First-principles data

DD-PBE0 on HSE06 geometries gives the iron-germanium pair (Fe_{Ga}–Ge_{Ga}) in α-GaN (charge 0, spin 2, about C1 symmetry, nucleus: Ga with 4 N at 1.94 to 1.95 Å, 3.22 Å from the atom with the most spin) (remark: the isotropic part lacks core polarization) an isotropic hyperfine parameter a(⁶⁹Ga) of 7.01 MHz and a ⁶⁹Ga anisotropic hyperfine parameter b (A∥ = a + 2b) of 0.57 MHz.